| compound | system | functional | remark | result |
|---|---|---|---|---|
| the reaction SiH2OC(CF3)(CHC(CF3)(O))* → SiHOC(CF3)(CHC(CF3)(O))* + H* on Ir(100) | - | harmonic transition-state theory on optB88-vdW//rev-vdW-DF2 | the same calculation in rev-vdW-DF2 missed its lab check on barriers; no saddle was found on the path | log10 kf(200 °C) in s⁻¹ 12.5; log10 kf(300 °C) in s⁻¹ 12.8; log10 kf(400 °C) in s⁻¹ 12.9; lg(k_rev/s⁻¹) at 300 °C, site-normalised, unit coverages 2.4 |
| loss of one H atom from adsorbed SiH(CH3)3 to the Ru(0001) surface, leaving Si(CH3)3* and H*, at an oxygen precoverage of 9.8 atoms per nm² | surface cell area 1.02 nm² | harmonic transition-state theory on optB88-vdW//rev-vdW-DF2 | the same calculation in rev-vdW-DF2 missed its lab check on clean surfaces' barriers; may be too fast, as any rise to the separated fragments isn't counted | log10 kf(200 °C) in s⁻¹ 8.4; log10 kf(300 °C) in s⁻¹ 9.0; log10 kf(400 °C) in s⁻¹ 9.5 |